Computed values

CdHgS2 (P3m1) was studied in DFT (PBE) (remark: without LO-TO splitting), where its highest-frequency Γ mode without LO–TO splitting equals 274 1/cm.
Within DFT (PBEsol), hafnium monosilicide (Cmmm, #65) (lattice fixed to that of TiSi) (remark: without LO-TO splitting) is found to have a highest-frequency Γ mode without LO–TO splitting of 410 1/cm.
Within DFT (PBE), B2 TiFe (+1.2% biaxial strain parallel to (001)) (remark: without LO-TO splitting) is found to have a highest-frequency Γ mode without LO–TO splitting of 236 1/cm.
CuAu-ordered Ga₂AsSb ((001) biaxial strain, ε_∥ = +2.4%, ε_⊥ = 0) was studied in DFT (PBEsol) (remark: without LO-TO splitting), where its highest-frequency Γ mode without LO–TO splitting equals 227 1/cm.